Ta3Cr (space group P4/mmm), (110) surface, 6.7 Å film by HSE06 hybrid DFT -> work function 4.83 eV
FrCrSe2 (space group R3m), (11-20) surface, 7.7 Å film by HSE06 hybrid DFT -> largest spin moment on one atom 3.339 μB
Ca$_{3}$IrAl$_{3}$Si$_{2}$, (10$\bar{1}$0)-cut slab, thickness: approx. 12 Å, indexing: ordered cell, substitution: Ba for outermost Ca by BLYP -> work function 1.07 eV
InGa2Al3P6 (space group R3) by mBJ -> hole mass (harmonic mean over directions) 0.389 m_e
rhombohedral Sb$_{2}$Se$_{2}$Te (space group No. 166), Ru-on-Sb substitution, 1/14 substitution by HSE06 hybrid DFT (remark: doubtful: it includes the strain energy of another functional's geometry) -> substitution energy 0.21 eV
WSTe, 2D sheet by MS0 -> electron affinity 3.73 eV
rhombohedral Cu$_{2}$IrBr$_{6}$ (space group No. 148) by rVV10 -> volume 24.5 Å³/atom
cubic Ti$_{6}$Al$_{2}$N (space group No. 225), Zr-on-Ti substitution, 1/24 substitution by PET-OMat-S (machine-learned potential) -> substitution energy 0.28 eV